When L12 Pt3In is calculated with r2SCAN, the √⟨u²⟩ per Cartesian component for Pt at 298 K is 0.075 Å and the √⟨u²⟩ per Cartesian component for In at 298 K is 0.075 Å.
We ran r²SCAN+rVV10 on BaAgP in P6_3/mmc, No. 194 and found that its √⟨u²⟩ per Cartesian component for Ba at 298 K is 0.097 Å, its √⟨u²⟩ per Cartesian component for Ag at 298 K is 0.103 Å and its √⟨u²⟩ per Cartesian component for P at 298 K is 0.098 Å.
We ran r²SCAN+rVV10 on SnTe in Pnma, No. 62 and found that its √⟨u²⟩ per Cartesian component for Sn at 298 K is 0.146 Å and its √⟨u²⟩ per Cartesian component for Te at 298 K is 0.130 Å.
When BaSi2B2O8 in Pnma, No. 62 is calculated with r2SCAN, the √⟨u²⟩ per Cartesian component for Ba at 298 K is 0.083 Å, the √⟨u²⟩ per Cartesian component for Si at 298 K is 0.060 Å, the √⟨u²⟩ per Cartesian component for B at 298 K is 0.069 Å and the √⟨u²⟩ per Cartesian component for O at 298 K is 0.083 Å.
When Mg4TiN4 in P-1, No. 2 is calculated with r2SCAN, the √⟨u²⟩ per Cartesian component for Mg at 298 K is 0.073 Å, the √⟨u²⟩ per Cartesian component for Ti at 298 K is 0.056 Å and the √⟨u²⟩ per Cartesian component for N at 298 K is 0.072 Å.
When RuAsTe in P2_1/c, No. 14 is calculated with r2SCAN, the √⟨u²⟩ per Cartesian component for Ru at 298 K is 0.055 Å, the √⟨u²⟩ per Cartesian component for As at 298 K is 0.065 Å and the √⟨u²⟩ per Cartesian component for Te at 298 K is 0.060 Å.
When Dy3NiAlS7 in P6_3, No. 173 is calculated with r2SCAN, the √⟨u²⟩ per Cartesian component for Dy at 298 K is 0.089 Å, the √⟨u²⟩ per Cartesian component for Ni at 298 K is 0.090 Å, the √⟨u²⟩ per Cartesian component for Al at 298 K is 0.086 Å and the √⟨u²⟩ per Cartesian component for S at 298 K is 0.087 Å.
We ran r2SCAN on Cs3(HSeO4)(SeO4) in P2_1/m, No. 11 and found that its √⟨u²⟩ per Cartesian component for Cs at 298 K is 0.156 Å, its √⟨u²⟩ per Cartesian component for H at 298 K is 0.194 Å, its √⟨u²⟩ per Cartesian component for Se at 298 K is 0.129 Å and its √⟨u²⟩ per Cartesian component for O at 298 K is 0.170 Å.
We ran r2SCAN on BaSr2GaO4F in I4/mcm, No. 140 and found that its √⟨u²⟩ per Cartesian component for Ba at 298 K is 0.085 Å, its √⟨u²⟩ per Cartesian component for Sr at 298 K is 0.075 Å, its √⟨u²⟩ per Cartesian component for Ga at 298 K is 0.067 Å, its √⟨u²⟩ per Cartesian component for O at 298 K is 0.095 Å and its √⟨u²⟩ per Cartesian component for F at 298 K is 0.098 Å.
We ran r²SCAN+rVV10 on Ba2MgZrSe5 in Cmc2_1, No. 36 and found that its √⟨u²⟩ per Cartesian component for Ba at 298 K is 0.111 Å, its √⟨u²⟩ per Cartesian component for Mg at 298 K is 0.123 Å, its √⟨u²⟩ per Cartesian component for Zr at 298 K is 0.110 Å and its √⟨u²⟩ per Cartesian component for Se at 298 K is 0.103 Å.
When NiMnIn2O6 in P2_1/c, No. 14 is calculated with r²SCAN+U, the √⟨u²⟩ per Cartesian component for Ni at 298 K is 0.062 Å, the √⟨u²⟩ per Cartesian component for Mn at 298 K is 0.055 Å, the √⟨u²⟩ per Cartesian component for In at 298 K is 0.069 Å and the √⟨u²⟩ per Cartesian component for O at 298 K is 0.078 Å.
When Ag2In2GeS6 in Cc, No. 9 is calculated with r2SCAN, the √⟨u²⟩ per Cartesian component for Ag at 298 K is 0.183 Å, the √⟨u²⟩ per Cartesian component for In at 298 K is 0.122 Å, the √⟨u²⟩ per Cartesian component for Ge at 298 K is 0.102 Å and the √⟨u²⟩ per Cartesian component for S at 298 K is 0.125 Å.
When PrRh2Ge2 in I4/mmm, No. 139 is calculated with r2SCAN, the √⟨u²⟩ per Cartesian component for Pr at 298 K is 0.077 Å, the √⟨u²⟩ per Cartesian component for Rh at 298 K is 0.068 Å and the √⟨u²⟩ per Cartesian component for Ge at 298 K is 0.072 Å.
We ran r2SCAN on Er4Ir7Ge6 in Im-3m, No. 229 and found that its √⟨u²⟩ per Cartesian component for Er at 298 K is 0.077 Å, its √⟨u²⟩ per Cartesian component for Ir at 298 K is 0.058 Å and its √⟨u²⟩ per Cartesian component for Ge at 298 K is 0.064 Å.
When saltonseaite (K3NaMnCl6) in R-3c is calculated with r²SCAN+U+rVV10, the √⟨u²⟩ per Cartesian component for K at 298 K is 0.147 Å, the √⟨u²⟩ per Cartesian component for Na at 298 K is 0.154 Å, the √⟨u²⟩ per Cartesian component for Mn at 298 K is 0.118 Å and the √⟨u²⟩ per Cartesian component for Cl at 298 K is 0.137 Å.
When La3BiO7 in Cmcm is calculated with r2SCAN, the √⟨u²⟩ per Cartesian component for La at 298 K is 0.072 Å, the √⟨u²⟩ per Cartesian component for Bi at 298 K is 0.058 Å and the √⟨u²⟩ per Cartesian component for O at 298 K is 0.094 Å.